First-principles data

1. trigonal Ga₂LaGe₂ (P-3m1), (11-20) face, 4.4 Å thick film: r²SCAN (remark: doubtful) mean density of states in a window of roughly ±0.2 eV centred on E_F 0.324 states/eV per atom
2. NbPt2Pd6 (C2/m), (001) surface, 5.9 Å film: GGA-PBEsol mean density of states in a window of roughly ±0.2 eV centred on E_F 0.977 states/eV per atom
3. hexagonal InNiNb₄C₂ (P-6m2): BLYP mean density of states in a window of roughly ±0.2 eV centred on E_F 0.531 states/eV per atom
4. orthorhombic NiLa₅Te₂ (Pbam), (1 0 0) face, 4.0 Å thick film: GGA-PBEsol mean density of states in a window of roughly ±0.2 eV centred on E_F 1.570 states/eV per atom